Calculated properties

Task: estimate the PBE result for neutral O$_\text{i}$ in Bi$_{2}$O$_{2}$Se [No. 139] (simulation box of 25 atoms).
Answer: maximum change in position of a host atom 0.636 Å

Task: estimate the PBE result for neutral H$_\text{i}$ in B2 RuSi (simulation box of 32 atoms).
Answer: maximum change in position of a host atom 0.162 Å

Q: What does PBE+D3(BJ) give for neutral O$_\text{i}$ in Se [No. 152] (simulation box of 27 atoms)?
A: The maximum change in position of a host atom is 0.478 Å.

Q: What does PBEsol give for a neutral N interstitial in MnCoNi6 [P4/mmm] (32-atom cell)?
A: The maximum change in position of a host atom is 0.098 Å.

Task: estimate the r²SCAN result for neutral O$_\text{i}$ in RuGe [No. 221] (simulation box of 32 atoms).
Answer: maximum change in position of a host atom 0.361 Å

Task: estimate the PBE result for neutral S$_\text{i}$ in Pb$_{2}$SnS$_{2}$Te [No. 156] (simulation box of 24 atoms).
Answer: maximum change in position of a host atom 0.952 Å

Task: estimate the PBE result for neutral V$_\text{O}$ (next to 1 Al) in ordered InGa$_{0.5}$Al$_{0.5}$O$_{3}$ [No. 187] (simulation box of 30 atoms).
Answer: maximum change in position of a host atom 0.194 Å

Task: estimate the r²SCAN result for neutral Li$_\text{i}$ in Sc$_{2}$InN$_{3}$ [No. 164] (simulation box of 48 atoms).
Answer: maximum change in position of a host atom 0.308 Å

Q: What does PBE give for neutral C$_\text{i}$ in C11b MoGe$_{2}$ (simulation box of 27 atoms)?
A: The maximum change in position of a host atom is 0.237 Å.

Task: estimate the PBEsol result for neutral Al$_\text{i}$ in hexagonal close-packed Al (simulation box of 72 atoms).
Answer: maximum change in position of a host atom 1.393 Å

Q: What does PBEsol give for neutral V$_\text{O}$ in ordered Hf$_{0.5}$Zr$_{0.5}$O$_{2}$ [No. 88] (simulation box of 24 atoms)?
A: The maximum change in position of a host atom is 0.166 Å.

Q: What does PBEsol give for neutral O$_\text{i}$ in rutile CrO$_{2}$ [No. 136] (simulation box of 24 atoms)?
A: The maximum change in position of a host atom is 0.520 Å.